Computed values

compound & case & theory & remark & quadrupole coupling C_Q of ¹⁷O [MHz] & field-gradient asymmetry η \\
\hline
InGaZnO$_{4}$ (amorphous, low density, 5.53 g/cm³) & O atom (bonded to 1 In and 2 Ga; 2.76 Å from the defect) (the lower in coupling of 2 such) at an O vacancy holding one H (charge +1; as H on metal; the missing O was bonded to 2 In, 1 Ga and 1 Zn; nearest metals Ga at 1.7 Å, Zn at 2.0 Å, In at 2.6 Å, In at 2.9 Å and Ga at 3.2 Å) & r²SCAN & such values missed their lab check; a learned potential made the glass & 5.61 & 0.59 \\